fluorite calcium fluoride, uniaxial strain ε = +1% along [110]
functional: hybrid DFT (HSE06)
computed bandgap energy: 9.41 eV
experiment: unstrained CaF2 (Fm-3m): band gap 12.6 eV